Simulation summary

## splitting of Al(CH3)Cl* into co-products AlCl* and CH3* on the (0001) face of ruthenium
optB88-vdW//rev-vdW-DF2 results
remark: this method puts whole depositions too far uphill
reaction energy (each species adsorbed separately): -0.21 eV